r2SCAN predicts that tetragonal Ca4Sr2As3F2 (I4/mmm, no. 139) has a Ca quadrupolar coupling constant CQ (absolute value) of 1.64 MHz, a highest Ca NQR frequency of 0.351 MHz, a principal component of the electric field gradient at the fluorine site of -2.55 ×10²¹ V/m² and a fluorine electric field gradient (EFG) asymmetry parameter of 0.00.

r²SCAN+rVV10 predicts that trigonal cesium lithium plutonium chloride (CsLiPuCl6) (P-31c, no. 163) has a single-crystal elastic constant C11 of 25.0 GPa, a single-crystal elastic constant C12 of 11.6 GPa, a single-crystal elastic constant C13 of 11.4 GPa, a single-crystal elastic constant C33 of 18.3 GPa, a single-crystal elastic constant C44 of 7.1 GPa and a single-crystal elastic constant C15 of 3.8 GPa.